Within optB86b-vdW, monoclinic magnesium metavanadate (space group C2/m, #12) (ε_biax = +1.6% in the (001) plane) (remark: doubtful: this method may have relaxed the cell to another structure than the given one) is found to have a calculated bandgap of 2.52 eV.

trigonal PbHgSSe (space group P3m1, #156) was studied in TM, where its calculated bandgap equals 0.88 eV.

Within DD-r²SCANH+SOC, triclinic gallium chloride (space group P-1, #2) (P = 3 GPa) is found to have a calculated bandgap of 6.66 eV.

tetragonal ScZrRuCo (space group P4mm, #99) (ε_biax = -1.2% in the (100) plane) was studied in WC, where its calculated bandgap equals 0.00 eV.